First-principles data

formula; symmetry; theory; average volume per atom [Å^3/atom]
La4BiO4I; P4/mmm; DFT-HSE06; 23.5